Simulation summary

Crystal  System  Theory  Remark  Slope of the formation energy with tensile biaxial strain in the (001) plane (charge -1, Fermi level at the valence band top) [meV/%]  Slope of the formation energy with tensile strain under uniaxial stress along [100] (charge -1, Fermi level at the valence band top, minimum over orientations) [meV/%]  Slope of the formation energy with tensile strain under uniaxial stress along [100] (charge -1, Fermi level at the valence band top, maximum over orientations) [meV/%]
zircon-type HfSiO4  Ti–Si defect pair (Ti_Hf–Si_Hf), lowest-energy configuration for each charge state  HSE06  the supercell may bias an open shell's anisotropy; not checked against measurements  352  104  231
low quartz (SiO2)  Mg–Hf defect pair (Mg_Si–Hf_Si), lowest-energy configuration for each charge state  DD-r2SCAN  the supercell may bias an open shell's anisotropy; depends on the cell's size; not checked against measurements  -181  -127  -46